WC predicts that Hg₃MgSe₄ in Pm3̄m (remark: doubtful: it includes the strain energy of another functional's geometry) has an energy of mixing ΔE_mix (reference states: MgSe and HgSe, both in space group Fm3̄m) of 21.26 meV per atom.